Calculated properties

With HSE06, we obtain for Na$_6$Ca(SO$_4$)$_4$ (P$\bar{1}$) a computed band gap of 7.4 eV.
Calculations on L12 Pt3Pb (Pm-3m) with r2SCAN yield a computed band gap of 0.0 eV.
With r2SCAN, we obtain for pyrochlore Ca$_2$Ru$_2$O$_7$ a net moment of 0.0 μB/atom.
With r2SCAN, we obtain for Ti6Ir2C5 (R-3m) an energy of formation of -0.8 eV/atom.
With HSE06, we obtain for SnSi2O5 (Pnna) a computed least direct gap of 4.60 eV, a computed band gap with spin-orbit coupling of 4.59 eV, a density of 3.77 g/cm³ and an energy above competing phases of 102 meV/atom.
With r2SCAN, we obtain for Be3Al2C3 (Cm) a density of 2.72 g/cm³, an energy above competing phases of 106 meV/atom and a cohesive energy of 5.33 eV/atom.
With r2SCAN, we obtain for MnFe$_3$GeTe$_2$Br$_2$ (P3m1) (remark: the magnetic order is undecided) a largest atomic moment of 4.56 μB, a magnetisation of 0.11 T, a size of the spin polarisation at Fermi level of 50 % and a lead of parallel spins over the best other order of 0.0 meV per magnetic atom.
Calculations on the (0 0 1) surface plane of hafnium titanate (C2) with r2SCAN yield a surface energy of 1.2 J/m2.